Relaxed structures from a DFT study of the gas-phase ligand exchange BBr3 + BCl3 → BBr2Cl + BBrCl2

They can include metastable forms and fragments. Learned potentials proposed many of the starting structures.

An intermediate (2 B, 3 Br and 3 Cl atoms, singlet), relaxed in ωB97X-D3(BJ):
8
pbc="F F F"
Br 0.325 -2.665 1.352
B 0.759 -1.06 0.371
Br 2.598 -0.798 -0.156
Br -0.53 -0.804 -1.278
Cl -2.536 1.389 -0.056
B -0.823 1.091 -0.359
Cl 0.077 0.518 1.302
Cl 0.129 2.33 -1.178
